DFT results

[HSE06-D3(BJ)//r²SCAN+rVV10] H/Si(111) at a coverage of one H on every top-layer Si atom, etch step (*Si)3Si• + HBr(g) → (*Si)3SiBr + H(g) (the dangling bond taking Br from HBr), simulation cell of 1.15 nm² (remark: its k-points omit Γ, so the gap may be too wide): lowest unoccupied orbital energy ε_LUMO of the slab relative to E_vac (post-step, any volatile product removed) = -3.65 eV
[r²SCAN+rVV10] Si0.5Ge0.5(100), with OH on each dimer's Si and H on its Ge, on alternate sides of the row, etch step (*Ge)(*GeH)(*Si)Si(OH) + HF(g) + H2O(g) → (*GeH)(*Si)SiF(OH) + *GeH + H2O(g) (HF breaking the Si-Ge back bond, with H2O as the proton's relay), at the Si that starts bonded to O at 1.66, Si at 2.36, Ge at 2.39 and Ge at 2.47 Å, whose 2.39 Å bond breaks, 1.22 nm² cell (remark: its k-points omit Γ, so the gap may be too wide; one random arrangement of the alloy): lowest unoccupied orbital energy ε_LUMO of the slab relative to E_vac (post-step, any volatile product removed) = -3.21 eV
[HSE06-D3(BJ)//r²SCAN+rVV10] α-cristobalite SiO2(101) with 4.9 single silanols per nm², reaction O-SiH3* + NH2 → O-SiH2* + NH3 (hydrogen abstraction by a radical; following O-H* + SiH3(NiPr2) → O-SiH3* + HNiPr2; the grafted Si is bonded to one O of the surface), 1.63 nm² cell: lowest unoccupied eigenvalue of the final-state slab (E_vac = 0, any gas-phase product removed) = -2.92 eV
[HSE06-D3(BJ)//r²SCAN+rVV10] β-Si3N4(0001) with 6.0 NH2 and 6.0 NH per nm², etch step (*N)2(*NH)SiH + H2O(g) → (*N)2(*NH)Si(OH) + H2(g) (H2O replacing H), 1.50 nm² cell: lowest unoccupied orbital energy ε_LUMO of the slab relative to E_vac (post-step, any volatile product removed) = -0.75 eV
[r²SCAN+rVV10] H/Ge(111) at a coverage of one H on every top-layer Ge atom, etch step (*Ge)3GeH + H2O(g) → (*Ge)3Ge(OH) + H2(g) (H2O replacing H), simulation cell of 1.25 nm² (remark: its k-points omit Γ, so the gap may be too wide): lowest unoccupied orbital energy ε_LUMO of the slab relative to E_vac (post-step, any volatile product removed) = -3.27 eV